HfSiO4 (space group I41/amd), vacancy of O next to a vacancy of O, charge +2, atom: Si with 2 O at 1.61 Å, 1.6 Å from the defect / HSE06 ΔSCF on r2SCAN geometries (remark: such values missed their lab check; the frozen core may make Si's shifts 10 to 20% too large) / core-level Si 2p binding-energy shift (relative to the perfect crystal) 0.55 eV
nitrided SiO2 on the (0001) and (000-1) faces of 4H-SiC, Si atom (bonded to 3 O at 1.60 to 1.62 Å and 1 N at 1.86 Å; 2.4 Å from the defect's centre; 2.6 Å into the amorphous SiO2 from the interface at the Si face (0001) of 4H-SiC) at interstitial H (charge +1; 1.4 Å into the amorphous SiO2 from the interface at the Si face (0001) of 4H-SiC) in a stack / PBEsol ΔSCF on HSE06 geometries (remark: atoms' shifts narrowly missed their lab check; one small model of the interface; the frozen core made Si's shifts 12% too large in test molecules) / core-level Si 2p binding-energy shift (relative to the same atom without the defect) 1.05 eV / initial-state part of the Si 2p shift (relative to the same atom without the defect) 1.05 eV / final-state (screening) part of the Si 2p shift (relative to the same atom without the defect) 0.00 eV
ZrO2/SiO2 bilayer on (001) silicon, Si atom (bonded to 1 O at 1.68 Å and 3 Si at 2.39 to 2.49 Å; 1.3 Å from the defect's centre; 0.3 Å into the Si from the Si/SiO2 interface at the channel's upper face) at an O vacancy (charge 0; 0.1 Å into the amorphous SiO2 from the Si/SiO2 interface at the channel's upper face) in a stack / HSE06 ΔSCF (remark: atoms' shifts narrowly missed their lab check; one small model of the interface; the frozen core made Si's shifts 12% too large in test molecules) / core-level Si 2p binding-energy shift (relative to the mean line inside the Si without the defect) 1.37 eV
zinc-blende GaAs (space group F-43m), Si replacing As next to Li in an interstitial position, charge 0, atom: Si with 4 Ga at 2.38 to 2.42 Å and 1 Li at 2.46 Å, part of the defect / PBEsol ΔSCF on r2SCAN geometries (remark: such values missed their lab check; one k-point can split like atoms by about 0.3 eV; the frozen core may make Si's shifts 10 to 20% too large; less sure, as charge may have moved towards the hole) / core-level Si 2p binding-energy shift (relative to Si on Ga's site at charge +1) -2.30 eV